{"formula": "RbW2O6", "sg": "Fd-3m", "xc": "GGA-PBE", "DOS near E_F (about ±0.4 eV) [states/eV per atom]": 0.502}
{"formula": "ScAlN2", "sg": "R-3m", "case": "Sn-on-Al substitution, substituted fraction x = 1/7", "xc": "PET-OMAD-S (machine-learned potential)", "substitutional energy [eV]": 3.80}
{"formula": "TaMoSSe3", "sg": "P3m1", "xc": "PBE+D3(BJ)", "a [angstrom]": 3.320, "c-axis lattice parameter [angstrom]": 12.51}
{"formula": "TiMoN2", "sg": "P-6m2", "case": "neutral Ti-site vacancy, 36-atom supercell, referenced to the pure elements", "xc": "GGA-PBE", "formation enthalpy [eV]": 2.35}
{"formula": "rock-salt lead monoselenide(110) slab", "case": "11.0 Å thick film", "xc": "GGA-PBE", "surface energy σ [J m-2]": 0.42}
{"formula": "Cu2SnBi", "sg": "P-6m2", "case": "neutral Bi-on-Cu antisite defect, 32-atom supercell, referenced to the pure elements", "xc": "GGA-PBE", "remark": "doubtful: it includes the strain energy of another functional's geometry", "formation enthalpy [eV]": 2.28}
{"formula": "Hf3ZrS5Se3", "sg": "Pm", "case": "sheet, 2 layers", "xc": "PBE+D3(BJ)", "CBM effective mass [m0]": 0.35}
{"formula": "Hf2MoSiC4", "sg": "P3m1", "case": "Ta-on-Hf substitution (site 1 of 2), substituted fraction x = 1/8", "xc": "GGA-PBEsol", "DOS near E_F (about ±0.4 eV) [states/eV per atom]": 0.533}
{"formula": "In2GaSe3", "case": "isolated sheet", "xc": "GGA-PBEsol", "remark": "doubtful: it includes the strain energy of another functional's geometry", "ΔH_f [eV/atom]": -0.47}
{"formula": "Al5GaPAs2Sb3", "sg": "Pm", "xc": "DFT-LDA", "m_h* (harmonic average over directions) [m0]": 0.302, "alloy formation enthalpy from the Pm parent compounds Ga6PAs2Sb3 and Al6PAs2Sb3 [meV atom⁻¹]": 9.698}
{"formula": "bcc Fe", "sg": "Im-3m", "case": "neutral N interstitial, 32-atom cell, from the pure elements", "xc": "PET-OMat-S (machine-learned potential)", "formation enthalpy [eV]": 0.15}
{"formula": "Mg2SeTe", "sg": "P-6m2", "xc": "HSE06+D3(BJ)", "theoretical band gap E_g [eV]": 1.88}
{"formula": "rock-salt HfC", "sg": "Fm-3m", "case": "S substituting for C, 1 in 27", "xc": "r²SCAN", "DOS near E_F (about ±0.4 eV) [states/eV per atom]": 0.134}
{"formula": "NaBiSSe", "sg": "Pmn21", "xc": "GGA-PBE", "remark": "doubtful", "m_h* (harmonic average over directions) [m0]": 0.617}
{"formula": "Al2TaNbO8", "sg": "Cm", "xc": "r²SCAN", "mean nearest-neighbour (NN) distance of tantalum for a coordination number of 5 [angstrom]": 1.945, "mean nearest-neighbour (NN) distance of niobium for a coordination number of 5 [angstrom]": 1.946}
{"formula": "WSeS", "sg": "Cm", "xc": "rev-vdW-DF2", "highest Γ-point phonon frequency of the simulation cell [cm⁻¹]": 406.7, "alloy formation enthalpy from the R3m parent compounds WS2 and WSe2 [meV atom⁻¹]": -1.972}
{"formula": "WMoS2Se2", "sg": "P-6m2", "case": "Ga-on-W substitution, substituted fraction x = 1/4", "xc": "GGA-PBE", "remark": "doubtful", "net magnetic moment of the simulation cell (spin only) [μ_B]": 0.294, "maximum site-projected spin moment [μ_B]": 0.034}
{"formula": "In2SeS", "sg": "P63mc", "xc": "PBE+D3", "CBM effective mass [m0]": 0.10}
{"formula": "HgSO4 (mercury(II) sulfate)", "case": "Ga-on-Hg substitution in a sheet, substituted fraction x = 1/4", "xc": "HSE06@PBE", "theoretical highest occupied to lowest unoccupied eigenvalue gap [eV]": 1.430, "net magnetic moment of the simulation cell (spin only) [μ_B]": 1, "maximum site-projected spin moment [μ_B]": 0.401}
{"formula": "InAlN2", "sg": "Pmn21", "xc": "GGA-PBE", "G_H [GPa]": 80.28, "Young's modulus E in the Hill approximation [GPa]": 204.8}
{"formula": "CeIr2P2(100) slab", "sg": "P4/nmm", "case": "8.2 Å thick film", "xc": "rSCAN", "remark": "doubtful: it includes the strain energy of another functional's geometry", "surface energy σ [J m-2]": 1.30}
{"formula": "InSb (indium monoantimonide)", "sg": "Pmmn", "case": "(010) surface plane, 17.5 Å thick film", "expt.": "InSb (zinc blende, F-43m): work function 4.77 eV", "xc": "DFT-LDA", "E_vac − E_F [eV]": 4.42}
{"formula": "InGa3As4(010) slab", "sg": "Cm", "case": "8.3 Å thick film", "xc": "GGA-PBEsol", "VBM depth below vacuum [eV]": 5.11}
{"formula": "Li2ZnGe", "sg": "F-43m", "xc": "DFT-LDA", "remark": "doubtful", "DOS near E_F (about ±0.2 eV) [states/eV per atom]": 0.032}
{"formula": "Sc2O3 (scandium sesquioxide)", "sg": "R-3c", "case": "neutral O self-interstitial, O-rich environment, 40 atoms per supercell", "xc": "r2SCAN+rVV10", "remark": "doubtful: it includes the strain energy of another functional's geometry", "formation enthalpy [eV]": 1.26}
{"formula": "Fe2CoCu(110) slab", "sg": "Pmmm", "case": "4.2 Å thick film", "xc": "GGA-PBEsol", "remark": "doubtful: it includes the strain energy of another functional's geometry", "surface energy σ [J m-2]": 2.56}
{"formula": "WTiO4", "sg": "Imm2", "case": "(100) surface, 8.0 Å film", "xc": "GGA-PBE", "remark": "doubtful", "magnetic moment [Bohr magnetons per atom]": 0.11}
{"formula": "TiNb3Ru6Al2", "sg": "P-3m1", "xc": "rev-vdW-DF2", "remark": "doubtful", "DOS near E_F (about ±0.4 eV) [states/eV per atom]": 0.309}
{"formula": "ScS", "case": "(110) film, about 9 Å thick, with In for the outermost Sc", "xc": "rVV10", "DOS near E_F (about ±0.2 eV) [states/eV per atom]": 0.356}
{"formula": "Ti4CN", "sg": "I-4m2", "case": "(100) surface, 8.3 Å film", "xc": "GGA-PBEsol", "E_vac − E_F [eV]": 3.55}
{"formula": "Bi3SbSe3Te3", "case": "isolated sheet", "xc": "revPBE", "electron affinity (EA) [eV]": 4.71}
{"formula": "InGaO3", "sg": "Pna21", "xc": "SevenNet-0 (machine-learned potential)", "ΔH_f [eV/atom]": -1.68}